Crystal, Space group, Case, Functional, Result
Na2TeF6, "P-31c, trigonal", -, PET-MAD-S 1.6+D3(BJ) (machine-learned potential), bulk modulus 33 GPa
stannite-type copper manganese tin sulfide, -, -, PBEsol, volume 19.6 Å³/atom
La6In2C, Fm-3m, at 1.5 GPa, optPBE-vdW, density of states within about 0.2 eV of the Fermi level 1.049 states/eV per atom
VWRh10, "Imm2, orthorhombic", -, SevenNet-0 (machine-learned potential), bulk modulus 255 GPa